Computed values

| compound | space group | system | method | result |
|---|---|---|---|---|
| Al3Ni4Si(11-20) | R-3m | slab: large | the study of adsorption in BEEF-vdW (on RPBE's structures) | BEEF-vdW ensemble uncertainty in the Cl adsorption energy 0.20 eV; standard deviation σ_BEEF of the binding energy of adsorbed OH 0.29 eV; standard deviation of E_ads(Cl) − E_ads(OH) over the BEEF-vdW ensemble 0.15 eV |
| AlZn2(106) | P4/mmm | slab: large | the study of adsorption in BEEF-vdW (on RPBE's structures) | BEEF-vdW ensemble uncertainty in the Cl adsorption energy 0.31 eV; standard deviation σ_BEEF of the binding energy of adsorbed OH 0.33 eV; standard deviation of E_ads(Cl) − E_ads(OH) over the BEEF-vdW ensemble 0.22 eV |
| Mg8AlSi7As16 | P-4 | (112) surface, slab: large | the study of adsorption in BEEF-vdW (on RPBE's structures) | BEEF-vdW ensemble uncertainty in the Cl adsorption energy 0.37 eV |
| Al3GeNi4(10-11) | R3 | slab: large | the study of adsorption in BEEF-vdW (on RPBE's structures) | BEEF-vdW ensemble uncertainty in the Cl adsorption energy 0.13 eV; standard deviation σ_BEEF of the binding energy of adsorbed OH 0.20 eV; standard deviation of E_ads(Cl) − E_ads(OH) over the BEEF-vdW ensemble 0.10 eV |